vacancy of S beside a vacancy of S in free-standing monolayer PdS2 (pentagonal) by HSE (remark: such sites, shapes and spins missed their lab check) -> total magnetic moment (spin only) in charge state +1 1 Bohr magnetons, total magnetic moment (spin only) in charge state 0 0.0 Bohr magnetons, total magnetic moment (spin only) in charge state -1 1 Bohr magnetons
reaction RhH* + H* → Rh* + H2* on Al/Rh-terminated RhAl(110) by harmonic transition-state theory on rev-vdW-DF2 (remark: this method missed its lab check on barriers; only an estimate, as no saddle converged) -> log10 of the forward rate constant in s⁻¹ at 200 °C, per site at unit coverages -1.8, log10 of the forward rate constant in s⁻¹ at 300 °C, per site at unit coverages 0.7, log10 of the forward rate constant in s⁻¹ at 400 °C, per site at unit coverages 2.4, log₁₀(k_−1/s⁻¹), reverse step, per site with θ = 1 for each reacting adsorbate, T = 300 °C 4.9
quartz (silicon dioxide) in P3_221, Cu-on-Si substitution, charge +1, spin 2, about C2 symmetry, nucleus: Si with 4 O at 1.60 to 1.65 Å, 3.08 Å from the atom with the most spin, mean of 2 alike by r2SCAN on HSE06 geometries (remark: a lower, rearranged state exists; the isotropic part lacks core polarization) -> ²⁹Si a_iso 4.86 MHz, anisotropic ²⁹Si hyperfine constant b (A∥ = a + 2b) -0.42 MHz
Ruddlesden-Popper phase Sr3Ti2O7 with 1 Ba substituted for Sr in a cell of 2 formula units, stress-free, space group Cmmm, the ideal Ruddlesden-Popper cell's axes a ≤ b, single domain at 0 K and fixed strain by GGA-PBEsol (remark: the same calculation in r2SCAN+rVV10 missed its lab check) -> differential permittivity along b averaged over fields from −1 to +1 MV/cm 146, induced polarisation along the b axis at 1 MV/cm 12.85 μC cm⁻², stored energy density U under an electric field of 1 MV/cm along b 5.07 J/cm³
HfO2:Ba (Pca2₁, 3.12% cation-site substitution, 1.56% of O sites vacant for charge balance), (111) film, +3% biaxial strain, one Hf31BaO63 SQS, lowest-barrier unconstrained switching path found, 32 f.u. by HSE06 on r2SCAN+rVV10 geometries (remark: not checked against measurements; the path passes a structure below both polar states) -> ΔEsw (switching barrier) 16.9 meV per formula unit
180° polarization domain wall on the (100) plane of orthorhombic Hf0.5Zr0.5O2 (space group No. 29, Pca2_1), with the tetragonal pattern kept and the polar layers in register, cations ordered in planes that alternate along c by HSE06 on r2SCAN+rVV10 geometries (remark: not checked against measurements) -> theoretical energy gap (of a single domain, on the supercell's k-mesh) 5.62 eV, theoretical energy gap (with the walls, on the supercell's k-mesh) 5.33 eV, valence-band offset relative to a single domain 0.17 eV, conduction-band edge shift relative to a single domain -0.11 eV
a-Si3N4 with 4.3 NH2/nm² and 4.3 NH/nm², etch step (*N)3Si(NH2) + HF(g) → (*N)3SiF + NH3(g) (HF replacing NH2), Si site, reactant r(Si-N) = 1.72, 1.75, 1.77, 1.77 Å, rupture of the 1.72 Å bond, A_cell = 1.16 nm² by r2SCAN+rVV10 (remark: this method missed its lab check on barriers; its edge-sharing tetrahedra may be unusually reactive; one patch of a glass that a learned potential made; one site of one small amorphous model; the surface is metastable, as it has a lower form) -> activation barrier relative to the adsorbed reactants 1.02 eV, transition-state energy minus the sum of the isolated reactant energies 0.01 eV, ΔE‡_rev (adsorbed products → TS) 1.46 eV
elemental silicon (Si), Mg on a lattice site, overall spin moment 3 μB when the defect charge is +1, 2 μB when it is 0 by HSE06 + one-dimensional multiphonon theory (remark: the spin is unsure; from an extrapolated curve; such values missed their lab check badly, and real capture can be far faster) -> direct multiphonon hole capture cross-section at room temperature, charge state 0 2.6e-14 cm², direct multiphonon hole capture cross-section at 150 K, charge state 0 3.6e-14 cm², direct multiphonon hole capture cross-section at 450 K, charge state 0 2e-14 cm², direct multiphonon hole capture coefficient at room temperature for the defect in charge state 0 4e-07 cm³/s, activation energy of the hole capture cross section near 300 K for charge state 0 -0.01 eV
ScF3 (100) facet at its site of sixfold coordination, reaction Sc* + F* + SiCl4(g) → ScCl* + SiFCl3(g) at a top Sc atom (originally bonded to 6 F), in-plane supercell area: 1.62 nm2 by RPBE//r2SCAN+rVV10 (remark: not checked against measurements) -> ligand uptake energy (negative = exothermic) -0.14 eV
a 4-layer stack of MoSi2N4 in AbBcBbA BcCaCcB AbBcBbA BcCaCcB stacking, sites lettered from the bottom, anions in capitals by rev-vdW-DF2 (remark: not checked against measurements) -> vacuum-aligned VBM (upper-side vacuum) -5.405 eV, CB edge position vs. top vacuum level -3.832 eV
gas-phase ion-pair formation e⁻ + GaMe2Et → GaMeEt⁺ + CH3⁻ + e⁻ by ωB97M-V//ωB97X-D3(BJ) (remark: not checked against measurements) -> thermodynamic threshold (T = 0 K) 8.99 eV
cyclo[C(C(CH2)2)CHCHC(CH3)CHCH]* + O* → cyclo[C(C(CH2)2)CCHC(CH3)CHCH]* + OH* on Ru(10-15) by harmonic transition-state theory on rev-vdW-DF2 (remark: this method missed its lab check on barriers) -> log10 of the forward rate constant in s⁻¹ at 200 °C, per site at unit coverages -5.1, log10 of the forward rate constant in s⁻¹ at 300 °C, per site at unit coverages -2.0, log10 of the forward rate constant in s⁻¹ at 400 °C, per site at unit coverages 0.1, log₁₀(k_−1/s⁻¹), reverse step, per site with θ = 1 for each reacting adsorbate, T = 300 °C -0.1